Simulation summary

| crystal | space group | theory | result |
|---|---|---|---|
| NaS6TaW2 | P-62m | r2SCAN | density ρ 6.22 g cm⁻³; energy relative to competing phases -42 meV atom⁻¹; cohesive energy 5.41 eV atom⁻¹ |
| BBeW2 | Amm2 | r2SCAN | formation energy -0.38 eV atom⁻¹ |